Simulation summary

## GdUTe6 in Amm2
r2SCAN+rVV10 results
5d-projected electron count per Gd site in the occupied bands: 2.0
4f-projected electron count per Gd site in the occupied bands: 7.1
Gd 4f-band center vs. E_F (occupied states): -5.67 eV
6d-projected electron count per U site in the occupied bands: 2.4
5f-projected electron count per U site in the occupied bands: 3.1
U 5f-band center vs. E_F (occupied states): -0.41 eV

## Nb3CrB7 in Cmcm
r2SCAN results
4d-projected electron count per Nb site in the occupied bands: 4.1
Nb 4d-band center vs. E_F (occupied states): -4.07 eV
3d-projected electron count per Cr site in the occupied bands: 5.2
Cr 3d-band center vs. E_F (occupied states): -3.04 eV
2p-projected electron count per B site in the occupied bands: 2.5
B 2p-band center vs. E_F (occupied states): -5.84 eV

## ZrFe4Sn in F-43m
r2SCAN results
5p-projected electron count per Sn site in the occupied bands: 3.3
Sn 5p-band center vs. E_F (occupied states): -3.47 eV

## Ba2Ta6O15(TeO3)2 in C2/m
r2SCAN results
5p-projected electron count per Ba site in the occupied bands: 5.9
occupied Ba 5p band center relative to the valence band maximum: -10.47 eV
5d-projected electron count per Ta site in the occupied bands: 2.3
occupied Ta 5d band center relative to the valence band maximum: -3.70 eV
5s-projected electron count per Te site in the occupied bands: 1.3
occupied Te 5s band center relative to the valence band maximum: -7.82 eV

## Mn2Rh9Ir in P4/mmm
r2SCAN results
3d-projected electron count per Mn site in the occupied bands: 5.5
Mn 3d-band center vs. E_F (occupied states): -2.83 eV
4d-projected electron count per Rh site in the occupied bands: 8.2
Rh 4d-band center vs. E_F (occupied states): -2.96 eV
5d-projected electron count per Ir site in the occupied bands: 7.8
Ir 5d-band center vs. E_F (occupied states): -3.75 eV

## K3CuS2 in R-3c
r2SCAN+rVV10 results
3p-projected electron count per K site in the occupied bands: 6.0
occupied K 3p band center relative to the valence band maximum: -13.54 eV
3d-projected electron count per Cu site in the occupied bands: 9.8
occupied Cu 3d band center relative to the valence band maximum: -1.39 eV
3p-projected electron count per S site in the occupied bands: 5.3
occupied S 3p band center relative to the valence band maximum: -1.51 eV

## Fe14GaAl in Cmmm
r2SCAN results
3p-projected electron count per Al site in the occupied bands: 2.7
Al 3p-band center vs. E_F (occupied states): -3.89 eV

## schafarzikite (FeSb2O4)
r2SCAN+U results
2p-projected electron count per O site in the occupied bands: 5.1
occupied O 2p band center relative to the valence band maximum: -4.48 eV

## Fe25Si9 in P-3
r2SCAN results
3d-projected electron count per Fe site in the occupied bands: 6.8
Fe 3d-band center vs. E_F (occupied states): -2.68 eV
3p-projected electron count per Si site in the occupied bands: 3.2
Si 3p-band center vs. E_F (occupied states): -4.63 eV

## HfTiNb2 in F-43m
r2SCAN results
5d-projected electron count per Hf site in the occupied bands: 3.1
Hf 5d-band center vs. E_F (occupied states): -1.59 eV
3d-projected electron count per Ti site in the occupied bands: 2.8
Ti 3d-band center vs. E_F (occupied states): -1.25 eV
4d-projected electron count per Nb site in the occupied bands: 4.4
Nb 4d-band center vs. E_F (occupied states): -1.55 eV

## C6H14Mn2N2O10P2 in P21/c
r2SCAN+rVV10 results
2p-projected electron count per C site in the occupied bands: 2.3
occupied C 2p band center relative to the valence band maximum: -6.87 eV
3p-projected electron count per P site in the occupied bands: 1.4
occupied P 3p band center relative to the valence band maximum: -6.95 eV
2p-projected electron count per O site in the occupied bands: 4.9
occupied O 2p band center relative to the valence band maximum: -4.63 eV

## Pd4Pt3In in C2/m
r2SCAN results
5p-projected electron count per In site in the occupied bands: 2.0
In 5p-band center vs. E_F (occupied states): -3.91 eV

## BaPt2InSn in P21/m
r2SCAN results
5p-projected electron count per In site in the occupied bands: 2.1
In 5p-band center vs. E_F (occupied states): -3.02 eV
5s-projected electron count per Sn site in the occupied bands: 1.5
Sn 5s-band center vs. E_F (occupied states): -7.67 eV
5p-projected electron count per Sn site in the occupied bands: 2.9
Sn 5p-band center vs. E_F (occupied states): -3.27 eV

## Sc4Hf3O12 in P-1
r2SCAN results
3d-projected electron count per Sc site in the occupied bands: 1.2
occupied Sc 3d band center relative to the valence band maximum: -2.47 eV
5d-projected electron count per Hf site in the occupied bands: 1.7
occupied Hf 5d band center relative to the valence band maximum: -3.10 eV
2p-projected electron count per O site in the occupied bands: 5.0
occupied O 2p band center relative to the valence band maximum: -2.02 eV

## Y2MgIr4Sn3 in P-4m2
r2SCAN results
5p-projected electron count per Sn site in the occupied bands: 2.9
Sn 5p-band center vs. E_F (occupied states): -3.74 eV

## C12H10CuIN6 in P-1
r2SCAN+rVV10 results
1s-projected electron count per H site in the occupied bands: 0.6
occupied H 1s band center relative to the valence band maximum: -7.36 eV
5p-projected electron count per I site in the occupied bands: 5.5
occupied I 5p band center relative to the valence band maximum: -2.44 eV

## HfZrMoPd in F-43m
r2SCAN results
4d-projected electron count per Pd site in the occupied bands: 9.1
Pd 4d-band center vs. E_F (occupied states): -4.00 eV

## Rb2Sn4O7 in P-1
r2SCAN results
2p-projected electron count per O site in the occupied bands: 5.1
occupied O 2p band center relative to the valence band maximum: -3.42 eV

## In6Ga5Sn in C2/m
r2SCAN results
5s-projected electron count per In site in the occupied bands: 1.2
In 5s-band center vs. E_F (occupied states): -4.92 eV
5p-projected electron count per In site in the occupied bands: 1.7
In 5p-band center vs. E_F (occupied states): -3.89 eV
4s-projected electron count per Ga site in the occupied bands: 1.2
Ga 4s-band center vs. E_F (occupied states): -5.69 eV

## Ti3SeCl7 in P3
r2SCAN+U+rVV10 results
3d-projected electron count per Ti site in the occupied bands: 2.5
occupied Ti 3d band center relative to the valence band maximum: -2.45 eV
4p-projected electron count per Se site in the occupied bands: 4.6
occupied Se 4p band center relative to the valence band maximum: -1.87 eV
3p-projected electron count per Cl site in the occupied bands: 5.4
occupied Cl 3p band center relative to the valence band maximum: -3.62 eV

## C16H28N2O16S2 in P-1
r2SCAN+rVV10 results
2p-projected electron count per C site in the occupied bands: 2.7
occupied C 2p band center relative to the valence band maximum: -5.14 eV
1s-projected electron count per H site in the occupied bands: 0.5
occupied H 1s band center relative to the valence band maximum: -6.75 eV
2p-projected electron count per O site in the occupied bands: 4.8
occupied O 2p band center relative to the valence band maximum: -3.94 eV

## CaPbGa4O8 in Imm2
r2SCAN results
4p-projected electron count per Ga site in the occupied bands: 0.8
occupied Ga 4p band center relative to the valence band maximum: -3.09 eV
2p-projected electron count per O site in the occupied bands: 5.0
occupied O 2p band center relative to the valence band maximum: -1.87 eV

## La2CoGaBi in P4/mmm
r2SCAN+rVV10 results
6p-projected electron count per Bi site in the occupied bands: 3.6
Bi 6p-band center vs. E_F (occupied states): -2.15 eV

## LaSiAs3 in Pna21
r2SCAN results
5d-projected electron count per La site in the occupied bands: 1.9
occupied La 5d band center relative to the valence band maximum: -2.60 eV
4f-projected electron count per La site in the occupied bands: 0.2
occupied La 4f band center relative to the valence band maximum: -1.41 eV
3p-projected electron count per Si site in the occupied bands: 2.4
4s-projected electron count per As site in the occupied bands: 1.6